{"compound": "rhombohedral FrFeF₆ (francium iron fluoride)", "space_group": "R3̄m", "method": "LDA", "largest local magnetic moment (spin contribution) [Bohr magnetons]": 2.236}
{"compound": "orthorhombic Ta₃Cd intermetallic", "space_group": "Cmmm", "method": "PBEsol", "average volume per atom [Å3/atom]": 18.1}
{"compound": "tetragonal Zr₄NiPd intermetallic", "space_group": "P4/mmm", "method": "SevenNet-l3i5 (machine-learned potential)", "remark": "without LO-TO splitting", "maximum zone-center phonon frequency (no LO-TO splitting) [1/cm]": 190}
{"compound": "monoclinic AlAsGa₂P₂", "space_group": "Cm", "system": "+1.6% [100] uniaxial strain, lateral dimensions fixed", "method": "r2SCAN", "total (electronic + ionic) dielectric constant": 11.4}
{"compound": "tetragonal Ir₃Pb₂Al intermetallic", "space_group": "P4/mmm", "system": "at the lattice parameters of Ir₃Ga₂Al", "method": "r2SCAN+SOC", "theoretical Eg [eV]": 0.00}
{"compound": "monoclinic AsBa₂ISe₂Sr₂", "space_group": "P2/m", "method": "PBEsol", "average volume per atom [Å3/atom]": 34.7}
{"compound": "LaMoN3", "space_group": "Ama2", "method": "PET-MAD-S 1.6 (machine-learned potential)", "formation energy per atom [eV per atom]": -1.11}
{"compound": "orthorhombic Na₂PtSe₂ (sodium platinum selenide)", "space_group": "Cmc2₁", "system": "+2.4% uniaxial deformation along [010]", "method": "PBEsol", "strain energy Es [meV atom⁻¹]": 1.279, "uniaxial tensile stress (negative in compression) [GPa]": 0.747}
{"compound": "SrBi2ZrO6", "space_group": "R-3", "method": "PBEsol", "Voigt–Reuss–Hill shear modulus [GPa]": 41.68, "Young's modulus E in the Hill approximation [GPa]": 105.7, "elastic constant C11 [GPa]": 151.3, "elastic constant C12 [GPa]": 71.68, "elastic constant C13 [GPa]": 34.14}
{"compound": "trigonal LuZrPd₂Sb₂ (lutetium zirconium palladium antimonide)", "space_group": "P3̄m1", "method": "r2SCAN", "lowest zone-center optical phonon frequency (negative if imaginary) [1/cm]": -66.73}
{"compound": "rhombohedral Rh₅Sn intermetallic", "space_group": "R32", "method": "PBEsol", "lowest zone-center optical phonon frequency (negative if imaginary) [1/cm]": 87.41, "ρab (phonon-limited, 300 K) [uOhm cm]": 57.93, "phonon contribution to the c-axis resistivity at room temperature [uOhm cm]": 57.87, "electron-phonon coupling strength λ": 0.489, "conduction-electron mean free path at room temperature [nm]": 2.154}
{"compound": "cubic TiRh₇ intermetallic", "space_group": "Fm3̄m", "system": "(001) in-plane biaxial strain of +2%", "method": "WC", "density of states within about 0.2 eV of the Fermi energy [states/eV per atom]": 0.933}
{"compound": "monoclinic Al₂AsIn₄PSb₄", "space_group": "C2", "method": "PBEsol", "polycrystalline longitudinal sound velocity [km/s]": 4.047, "speed of sound (shear waves, polycrystal) [km/s]": 2.190, "elastic-constant Debye temperature TD [K]": 234.6}
{"compound": "BaMgTe2", "space_group": "Cmcm", "method": "r2SCAN", "mh* (harmonic average over directions) [m_e]": 0.522}
{"compound": "rhombohedral AsPZr₂", "space_group": "R3m", "method": "r2SCAN", "theoretical Eg [eV]": 0.00}
{"compound": "cubic AsBr₃Sr₃", "space_group": "Pm3̄m", "method": "PBEsol", "conduction-band effective mass [m_e]": 0.37}